r²SCAN gives an O atom (bonded to 1 Ga and 2 Zn; 2.78 Å from the defect) at an O vacancy holding two H (charge 0; as two H on metals; the missing O was bonded to 2 Ga and 1 Zn; nearest metals Ga at 1.7 Å, Zn at 1.9 Å, Ga at 2.9 Å, Zn at 3.4 Å and Zn at 3.6 Å) in amorphous ternary oxide containing gallium and zinc in a mole ratio of 1 to 5 (remark: such values missed their lab check; a learned potential made the glass; includes a lasting rearrangement of the glass) a NQCC C_Q for ¹⁷O of 3.93 MHz and a η_Q of 0.84. r²SCAN gives a Ga atom (with a share of the trapped electrons; neighbours O at 1.89, 1.91 and 1.94 Å; nearest metal Zn at 2.93 Å; 2.48 Å from the defect) at interstitial H (charge -1; as a hydroxyl; nearest metals Ga at 2.5 Å, In at 2.5 Å, In at 2.6 Å, In at 2.7 Å and Zn at 2.8 Å) in a-InGaZnO (In:Ga:Zn = 1:1:4) (remark: such values missed their lab check; a learned potential made the glass; it may ionize in a larger cell; metals trap two of the electrons, and in HSE06 such forms are almost never as stable as charge +1; includes a lasting rearrangement of the glass) a gallium-71 quadrupolar coupling C_Q of -9.7 MHz and a η_Q of 0.62. HSE06 on r2SCAN geometries predicts that an O atom (bonded to 2 In and 2 Ga; 3.47 Å from the defect) at interstitial H (charge -1; as a hydroxyl; nearest metals Ga at 2.4 Å, In at 2.6 Å, In at 2.6 Å, Zn at 3.0 Å and Ga at 3.2 Å) in amorphous InGaZnO4 (cooled at 270 K/ps) (remark: such values missed their lab check; a learned potential made the glass; it may ionize in a larger cell; metals trap two of the electrons, and in HSE06 such forms are almost never as stable as charge +1; includes a lasting rearrangement of the glass; the sign means little, as η is near 1) has a NQCC C_Q for ¹⁷O of -2.85 MHz. ωB97M-V//ωB97X-D3(BJ) gives the gas-phase reaction Si(OCH3)3(CH2CH2CH3) + Si(CH3)(OSiH3)3 → Si(CH3)(OCH3)2(CH2CH2CH3) + Si(OCH3)(OSiH3)3 (second reactant: a molecular model of a methyl; surface modeled: a low-k organosilicate) (remark: not checked against measurements) a ΔH‡ (298 K, singlet path, vs. separated reactants) of 196.5 kJ mol⁻¹. r2SCAN ΔSCF gives S on C's site in 4H-SiC (P63mc) (4H polytype, charge +2, on the C site with 4 Si at 1.88 to 1.90 Å, atom: C with 4 Si at 1.83 to 1.91 Å, 3.1 Å from the defect) (remark: such values missed their lab check) a C 1s core-level shift relative to the same site in the perfect crystal of 0.94 eV, a ΔE_B(C 1s) relative to the perfect-crystal C site average of 0.91 eV, an initial-state contribution to the C 1s core-level shift relative to the same site in the perfect crystal of 0.96 eV and a ΔE_B(C 1s) due to final-state effects (vs. the same site in the pristine host) of -0.02 eV. RPBE + transition-state theory with r2SCAN vibrations predicts that the Ca vacancy on the Ca-terminated C15-Al2Ca(111) surface (surface atoms displaced to the lowest-energy structure found in the as-cut cell) (remark: the same calculation in r2SCAN missed its lab check on pure metals' adatoms; this form of the face wouldn't be stable in equilibrium) has a common logarithm of the diffusion coefficient of the individual defect in cm²/s at 300 °C of -6.1. HSE06-D3(BJ)//r2SCAN+rVV10 predicts that the reaction O-H* + MoOCl4 → O-MoOCl3* + HCl at a full inhibitor layer of bis(dimethylamino)dimethylsilane (bound by SiMe2(NMe2)2 + H* → SiC4H12N* + C2H7N; 2.1 per nm²), less one molecule per cell, on a-SiO2 slab with 4.1 surface OH per nm² (1.45 nm² surface unit cell) (remark: not checked against measurements; one patch of a glass that a learned potential made; the reference layer relaxed to a lower form; the slab has a lower form) has a ΔE_rxn (separated reactants → adsorbed products) of -0.40 eV and a reaction energy from the separated reactants to the separated products of -0.02 eV. HSE06 on r2SCAN+rVV10 geometries gives HfO2:Ce (Pca2₁, Ce on 6.25% of cation sites) ((001) epitaxial film, biaxial strain of -3%, alloy modelled by one Hf30Ce2O64 SQS, spatially uniform switching where the spacer layers turn polar and the polar layers turn into spacers) a theoretical band gap E_g (at the transition state) of 4.3 eV. HSE06 predicts that a substitutional carbon atom neighboring an interstitial hydrogen atom in α-Ge (total spin moment of 1 μB in the 0 charge state and 0 μB in the -1 charge state, with a metastable structure in the -1 charge state) (remark: such energies were too low in their lab check) has a vertical photoionisation energy for electron release from charge state -1 of 0.48 eV and a vertical emission energy for radiative hole capture at charge state -1 of 0.31 eV. RPBE ΔSCF on r2SCAN+rVV10 geometries gives an Al atom (bonded to O and 2 C, and to 2 Ru of the surface) of intact adsorbed AlMe2(OiPr) on bare RuAl (110) substrate (adsorbed at a surface density of 1.00 × 10¹⁴ per cm²) (remark: not checked against measurements; at best metastable, as a reacted form is lower) a core-level Al 2p3/2 binding-energy shift (relative to Al bonded to O and 2 C in gaseous AlMe2(OiPr), after adding the adsorbate-free surface's work function) of -2.02 eV. r²SCAN gives a Ga atom (bonded to 4 O; 3.76 Å from the defect) at interstitial H (charge -1; as H on metal; nearest metals Ga at 1.7 Å, Ga at 2.0 Å, Ga at 2.5 Å, Zn at 2.9 Å and Ga at 3.1 Å) in amorphous Ga-Zn oxide (Ga:Zn = 5:1) (remark: such values missed their lab check; a learned potential made the glass; usually not the lowest form at this charge) a gallium-71 quadrupolar coupling C_Q of -14.6 MHz and a η_Q of 0.86. r²SCAN predicts that interstitial O in wurtzite GaN (P63mc) (charge -2, atom: N with 4 Ga at 1.88 to 2.02 Å, 2.5 Å from the defect) has a ground-state Bader charge of N of -1.62 e and a defect-induced change in the Bader charge on nitrogen of -0.01 e. optB88-vdW//rev-vdW-DF2 gives the surface reaction CH3C_ads → CH2C_ads + H_ads on IrAl(110), Al/Ir termination (remark: not checked against measurements) a ΔE of reaction with adsorbates at infinite separation of 0.03 eV. LDA predicts that polar orthorhombic ZrO2 (space group 29) with cation-site Sr at 3.12% and compensating O vacancies on 1.56% of the O sublattice ((001) epitaxial film, biaxial strain of -1%, alloy modelled by one Zr31SrO63 SQS, spatially uniform switching where the spacer layers turn polar and the polar layers turn into spacers) (remark: the same calculation in r2SCAN+rVV10 missed its lab check; real films switch at far lower fields) has a forward-switching intrinsic E_c, from the steepest gradient of the energy–polarization path of 8.1 MV/cm and a backward-switching intrinsic E_c, from the steepest gradient of the energy–polarization path of 6.4 MV/cm. HSE06 on r2SCAN+rVV10 geometries gives Pca2₁ ZrO2 with In on 3.12% and Nb on 3.12% of the cation sites (unstressed, disorder represented by a single Zr30InNbO64 quasirandom cell) (remark: not checked against measurements) a theoretical band gap E_g (counting any defect levels) of 4.7 eV. r²SCAN gives gallium arsenide (GaAs) (F-43m) (under uniaxial tension along [221], all other stress components relaxed) a Cauchy stress at 1% tensile strain of 1.29 GPa, a Cauchy stress at 2.5% tensile strain of 3.14 GPa, a Cauchy stress at 5% tensile strain of 5.93 GPa, a Cauchy stress at 7.5% tensile strain of 8.30 GPa, a Cauchy stress at 10% tensile strain of 10.2 GPa and a Cauchy stress at 12.5% tensile strain of 11.7 GPa. r2SCAN+rVV10 gives a gain peak (mostly the antisymmetric deformation of CH3 bonded to Si) in the infrared difference spectrum (after less before, reacting groups only, field normal to the surface, 20 cm-1 line width) of the step O-H* + SiMe3(NMe2) → O-SiMe3* + HNMe2 on a-Al2O3 with 7.2 surface OH sites per nm² (1.1 nm² supercell) (remark: not checked against measurements; one small patch, and a learned potential made the glass; the product may have lower forms) an IR intensity increase ΔI per cell, as one line of the same peak height of 1.6 km/mol. transition-state theory on PBEsol with r2SCAN+rVV10's prefactor predicts that Zn/Zn(1 ML)/Cu(100) with the overlayer pseudomorphic, single adatom (remark: not checked against measurements; the added element's arrangement is assumed; the prefactor is assumed, and may be tenfold off) has a per-path rate constant for adatom exchange with a surface atom at 25 °C of 8.3e+09 s⁻¹, a per-path rate constant for adatom exchange with a surface atom at 100 °C of 2.9e+10 s⁻¹ and a per-path rate constant for adatom exchange with a surface atom at 250 °C of 1.2e+11 s⁻¹. r2SCAN+rVV10 on rev-vdW-DF2 geometries predicts that an ordered monolayer of the thiol C11H24S (R-SH → RS* + H*, R = undecyl, H* on a surface anion) on bare (101) surface of anatase TiO2 (2.58 molecules/nm², 1 per cell) (remark: this kind of calculation missed its lab check; such changes were mostly too negative; protons moved, so the layer isn't quite the equation's product) has a WF shift vs. uncoated substrate (flat-band vacuum-level step) of -1.34 eV. ωB97X-D3(BJ) gives gaseous ZrCl3(OPh)⁻ (doublet, anion of: trichloro(phenoxo)zirconium) a centre-to-ligand Zr–Cl distance of 2.439 angstrom, a Zr–O interatomic distance of 1.994 angstrom, a minimum Cl-Zr-Cl angle of 98 °, a largest ∠Cl–Zr–Cl of 135 °, a smallest Cl–Zr–O valence angle of 96 ° and a largest Cl–Zr–O bond angle of 137 °. r2SCAN ΔSCF on r2SCAN+rVV10 geometries predicts that a C atom (in C2H6N; bonded to 3 H and N; one of 2 alike) of reacted Sn(NMe2)4 (split into C6H18N3Sn (on Co and Si) and C2H6N (on Si)) on bare CoSi2(111), ending in a Si-Co-Si trilayer (coverage 0.91 per nm²) (remark: its lab check passed, but had no case like this; other products may be lower) has a binding energy of the C 1s photoemission line (zero at the Fermi level, calibrated using one measured line) of 285.30 eV. rev-vdW-DF2 gives Rh(CH2CHCH2)* dissociation to Rh(CH2CHCH)* + H* on Si-terminated RhSi(011), a MnP-type structure indexed with b < a < c (remark: this method puts whole depositions too far uphill) a ΔE of reaction with adsorbates at infinite separation of 0.61 eV. PBEsol predicts that cubic zinc-blende AlN with 25% of the cations substituted by Sc (unstressed, disorder represented by a single Al36Sc12N48 quasirandom cell) has a unit-cell edge length a of 4.494 angstrom. optB88-vdW//rev-vdW-DF2 predicts that MoO(NH3)Cl3* → MoO(HCl)(NH2)Cl2* on the Mo/N-terminated β-Mo2N(001) surface (remark: this method puts whole depositions too far uphill) has a ΔE of reaction with adsorbates at infinite separation of 1.07 eV. PBE0-D3(BJ) on r2SCAN+rVV10 geometries gives one Ne atom in hydrogenated amorphous silicon carbonitride (SiCN:H) with 21% H (modelled as Si46N32C26H28) (remark: not checked against measurements; the glass is a bond-switching model; in some cells the top is approximate, as no saddle converged) a median E_a for permeation (highest transition state on the easiest route through the glass vs. the free gas, n = 5 cells) of 1.03 eV. HISS gives interstitial O in amorphous In-Ga-Zn oxide (In:Ga:Zn = 2:1:2) (at a site where it rests at charge 0 as a peroxide ion, with O bonded to Ga at 2.12 Å, In at 2.23 Å, and O bonded to Ga at 1.94 Å, Zn at 1.97 Å) (remark: a learned potential made the glass; not checked against measurements, and a related check on crystals missed; a single hole may be bound too weakly; one site in one model) an effective electron correlation energy (U) of -0.94 eV. r2SCAN + transition-state theory gives hydrogen interstitial (H_i) in amorphous Ga-Zn oxide with Ga:Zn = 2:1 (168-atom supercell, sample 7) (remark: a learned potential made the glass; not checked against measurements) a kinetic isotope effect for diffusion, D_H/D_D, at 100 °C of 5.3, a kinetic isotope effect for diffusion, D_H/D_D, at 200 °C of 3.0, a kinetic isotope effect for diffusion, D_H/D_D, at 300 °C of 2.3 and a kinetic isotope effect for diffusion, D_H/D_D, at 400 °C of 1.9. optB88-vdW//r2SCAN+rVV10 gives the reaction RuO4 → RuO3* + O* at a full inhibitor layer of isopropanol (bound by iPrOH → C3H7O* + ½ H2; 5.0 per nm²), less one molecule per cell, on clean (100) surface of TiN (1.78 nm² surface unit cell) (remark: not checked against measurements; from a constrained structure, not a true saddle; its electronic state is in doubt) a saddle-point energy relative to the isolated reactants of -7.16 eV and a ΔE_TS, inhibited minus uninhibited surface, each at its best site of -1.09 eV. DD-PBE0 on HSE06 geometries gives a platinum dopant on a silicon site in β-Si3N4 (charge +1, spin 1/2, about Cs symmetry, nucleus: Si with 4 N at 1.71 to 1.74 Å, 3.15 Å from the atom with the most spin) (remark: the isotropic part lacks core polarization) a ²⁹Si Fermi contact term of -6.11 MHz and an axial component b of the ²⁹Si hyperfine tensor (A∥ = a + 2b) of -1.61 MHz. ωB97X-D3(BJ) predicts that gaseous Ni(EtCp)F⁺ (doublet, cation of: (ethylcyclopentadienyl)fluoronickel) has a ZPE of 3.879 eV. LDA predicts that a 4-layer stack of BN in Ab Ca Ac Ca stacking (sites lettered from the bottom, anions in capitals) (remark: not checked against measurements) has a VBM relative to the vacuum level above of -6.126 eV and an energy of the conduction band bottom with the top-side vacuum level set to zero of -1.990 eV. r2SCAN ΔSCF on HSE06 geometries gives a Si atom (bonded to 4 O at 1.57 to 1.81 Å; 0.0 Å from the defect's centre; 4.0 Å into the amorphous SiO2 from the interface) at a Si dangling bond (backed by three O) (charge +1; 4.0 Å into the amorphous SiO2 from the interface) in a stack of SiO2-covered Si(110) (remark: atoms' shifts narrowly missed their lab check; one small model of the interface; atoms move off their sites; a final state kept from drawing electrons into an empty level; the frozen core made Si's shifts 12% too large in test molecules) a ΔBE (Si 2p, same atom, with defect minus without) of 2.09 eV.